Computed values

At the r2SCAN+rVV10 level, the Ga₂Se₃ analogue of monolayer α-In₂Se₃ (at +2% biaxial strain, uniform polarization reversal at fixed lattice, starting with the fourfold metal below and sixfold above, s is the path length over all atoms) (remark: not checked against measurements) shows an energy relative to the start at s = 0.29 Å of 4.0 meV per 5-atom cell, an energy relative to the start at s = 0.58 Å of 12.8 meV per 5-atom cell, an energy relative to the start at s = 0.88 Å of 20.9 meV per 5-atom cell, an energy relative to the start at s = 1.13 Å of 22.1 meV per 5-atom cell, an energy relative to the start at s = 1.48 Å of 14.4 meV per 5-atom cell and an energy relative to the start at s = 1.74 Å of 6.6 meV per 5-atom cell.